r2SCAN shifted to the HSE06 gap run on SnIn2S4 (Cmcm) finished: long-wavelength refractive index = 3.22, ε∞ = 10.4, optical constant n at 589 nm = 3.88, optical birefringence (λ → ∞) = 0.037, Δn(589 nm) = 0.846, optical absorption edge at 1 μm⁻¹ (direct transitions only) = 1.60 eV
r2SCAN+rVV10 run on Y8SiBi3Te4 (R-3m) finished: ρλ along the worst axis = 23.4 ×10⁻¹⁶ Ω m²
r2SCAN meta-GGA run on PtNiCo2 (P4/mmm) finished: μ_Co = 2.12 Bohr magnetons, μ_Ni = 0.87 Bohr magnetons, μ_Pt = 0.38 Bohr magnetons
r2SCAN meta-GGA run on PdSrBaSi3 (Fmmm) finished: average Bader volume of Ba = 26.4 Å^3, average Bader volume of Sr = 20.1 Å^3, average Bader volume of Pd = 27.1 Å^3, average Bader volume of Si = 24.6 Å^3
r2SCAN meta-GGA run on RhSc2Si (Amm2) finished: Im ε_inter at ħω = 3 eV = 14, Im ε_inter at ħω = 5 eV = 8.4
r2SCAN+U+rVV10 run on CoCu2Cl5 (Cm) finished: nearest-neighbour bond length d(Cu–Cl) = 2.27 angstrom, nearest-neighbour bond length d(Co–Cl) = 2.31 angstrom
r2SCAN meta-GGA run on Pd2YCa (Fm-3m) finished: enthalpy of formation = -0.8 eV atom⁻¹
r2SCAN meta-GGA run on ScRuGa5 (P4/mmm) finished: magnitude of CQ(Ru) = 10.7 MHz, frequency of the uppermost Ru NQR line = 3.21 MHz
r2SCAN+rVV10 run on Y3ZnTe2 (Immm) finished: nearest-neighbour bond length d(Y–Zn) = 2.90 angstrom, nearest-neighbour bond length d(Y–Te) = 3.05 angstrom
r2SCAN meta-GGA run on AuPd6Sb (P-6m2), antimony-121 Mössbauer spectra finished: chemical isomer shift of antimony with respect to InSb = 0.98 mm/s, quadrupolar coupling constant at the Sb nucleus = 0.63 mm/s, Vzz(Sb) = -1.44 ×10²¹ V/m², EFG asymmetry (Sb) = 0.00
r2SCAN meta-GGA run on ZnRhSr (Pnma) finished: Im ε_inter at ħω = 0.5 eV = 41, Im ε_inter at ħω = 0.75 eV = 33, Im ε_inter at ħω = 1 eV = 26, Im ε_inter at ħω = 1.25 eV = 24, Im ε_inter at ħω = 1.5 eV = 22, Im ε_inter at ħω = 2 eV = 17
r2SCAN meta-GGA run on Zr2ScN3 (P-3m1) finished: plasma frequency ωp = 6.39 eV, Fermi-surface rms average of vF = 8.33 ×10⁵ m/s, product of resistivity and mean free path = 10.4 ×10⁻¹⁶ Ω m², lowest Drude plasma frequency = 5.34 eV, largest intraband plasma frequency = 6.86 eV, product of resistivity and electron mean free path along the most favourable axis = 9.15 ×10⁻¹⁶ Ω m²
r2SCAN meta-GGA run on Ga3Cu4PtLa2 (P-4m2) finished: volume = 18 Å^3/atom
r2SCAN meta-GGA run on AlCuPdZr (P63mc) finished: Zr-4d N(EF) per eV per Zr atom = 1.29, Pd-4d N(EF) per eV per Pd atom = 0.32, Cu-3d N(EF) per eV per Cu atom = 0.18, Al-3p N(EF) per eV per Al atom = 0.53
r2SCAN meta-GGA run on ZrNbNi6 (P-6m2) finished: mean net atomic charge of Zr from Bader analysis = 1.61 e, mean net atomic charge of Nb from Bader analysis = 1.28 e, mean net atomic charge of Ni from Bader analysis = -0.48 e
r2SCAN meta-GGA run on Mg3ZnAl (C2/m) finished: enthalpy of formation = 0.0 eV atom⁻¹
r2SCAN+rVV10 run on NpBaRb2Se4 (P2/m) finished: Np-projected spin moment magnitude from a calculation with spin-orbit coupling = 2.92 Bohr magnetons, total spin magnetic moment with spin-orbit coupling = 2.88 μB per formula unit
r2SCAN+U run on TaCrF6 (Fm-3m) finished: volume = 19 Å^3/atom
r2SCAN meta-GGA run on Sn6YCa (P4/mmm) finished: hyperbolic window width = 0.00 eV, interband ε2 averaged over 800–2500 nm = 69
r2SCAN+U run on Eu2CuS2O14Te2 (P-1) finished: mean net atomic charge of Eu from Bader analysis = 2.21 e, mean net atomic charge of Cu from Bader analysis = 1.28 e, mean net atomic charge of Te from Bader analysis = 2.43 e, mean net atomic charge of S from Bader analysis = 4.08 e, mean net atomic charge of O from Bader analysis = -1.34 e
r2SCAN meta-GGA run on Ca3Ni2PdPt6 (R-3m) finished: Ni-projected spin moment magnitude from a calculation with spin-orbit coupling = 0.63 Bohr magnetons
r2SCAN+rVV10 run on C9H24Cl2N2O (P-1) finished: elastic shear modulus = 4.5 GPa, Young's modulus = 12.0 GPa, Poisson ratio (ν) = 0.35, crystallographic density Dx = 1.23 g/cm^3, bulk modulus (K) = 12.8 GPa, Ranganathan–Ostoja-Starzewski anisotropy index = 3.5
r2SCAN meta-GGA run on Zn2PdMg3Y3 (P-62m) finished: Y-4d N(EF) per eV per Y atom = 1.94, Pd-4d N(EF) per eV per Pd atom = 0.17, Zn-3d N(EF) per eV per Zn atom = 0.018
r2SCAN meta-GGA run on BiPd3P (Imma) finished: Pd-4d N(EF) per eV per Pd atom = 0.21, Bi-6s N(EF) per eV per Bi atom = 0.016, Bi-6p N(EF) per eV per Bi atom = 0.52, P-3p N(EF) per eV per P atom = 0.34
r2SCAN meta-GGA run on Ga5Rh2Sc5 (Immm) finished: mean net atomic charge of Sc from Bader analysis = 1.46 e, mean net atomic charge of Rh from Bader analysis = -1.57 e, mean net atomic charge of Ga from Bader analysis = -0.83 e
r2SCAN+rVV10 run on La8As3PSe4 (R-3m) finished: 450 nm reflectance = 28 %, 550 nm reflectance = 25 %, 633 nm reflectance = 16 %, 650 nm reflectance = 15 %
HSE06 hybrid DFT run on MnMgTe2 (R3m) finished: theoretical electronic band gap = 3.0 eV
r2SCAN+U+rVV10 run on MnIrBr6 (P-31m) finished: average Bader volume of Mn = 11.3 Å^3, average Bader volume of Ir = 15.8 Å^3, average Bader volume of Br = 32.6 Å^3
r2SCAN meta-GGA run on Zn2Hf3 (P4/mmm) finished: ρλ along the worst axis = 75.4 ×10⁻¹⁶ Ω m²
r2SCAN meta-GGA run on Al3Ti20Si9 (Pm) finished: shortest Ti–Ti bond length = 2.52 angstrom, nearest-neighbour bond length d(Ti–Si) = 2.54 angstrom, nearest-neighbour bond length d(Ti–Al) = 2.61 angstrom
r2SCAN+rVV10 run on PbRbBr3 (Cmcm) finished: volume = 35 Å^3/atom
r2SCAN meta-GGA run on RuErGe (Pnma) finished: elastic shear modulus = 52.7 GPa, Young's modulus = 140 GPa, Poisson ratio (ν) = 0.33, crystallographic density Dx = 10.4 g/cm^3, bulk modulus (K) = 138 GPa, Ranganathan–Ostoja-Starzewski anisotropy index = 0.34